DFT results

formula, space group, system, theory, E_form [eV per atom], experimental value
CoCl2, P42/nmc, -, r²SCAN+U, -1.02, "CoCl2 (hexagonal, R-3m): formation enthalpy = -312.5 kJ/mol (298 K)"
WNi2Ir, I-4m2, -, DFT-PBE, -0.21, -
Sr3Fe2O5, Immm, -, r²SCAN+U+rVV10, -2.48, -
HfPd2Zn, Fm-3m, -, DFT-r2SCAN, -0.68, -
perovskite KTiO2F, -, -, DFT-r2SCAN, -3.08, -
Li9Sm3Tl4, C2, -, DFT-PBEsol, -0.24, -
CaCuP, P63/mmc, -, DFT-PBE, -0.89, -
Rb4Na15LiO10, C2, -, DFT-r2SCAN, -1.31, -
layered hexagonal MgMoN2, -, -, DFT-r2SCAN, -1.07, -
SrAgAs, P-6m2, -, DFT-r2SCAN, -0.87, -
LuZrB8, Cmmm, spin-unpolarized, DFT-r2SCAN, -0.51, -
Tl2CuMnCl6, Pbam, -, r²SCAN+rVV10, -1.26, -
BaSrZrO4, C2/m, -, DFT-r2SCAN, -3.38, -
Ca2MnAs2, Cmc21, -, DFT-r2SCAN, -1.17, -
La6Co5TeO18, P21/c, -, r²SCAN+U, -2.60, -
K2CuAuBr6, I4/m, spin-unpolarized, r²SCAN+rVV10, -0.98, -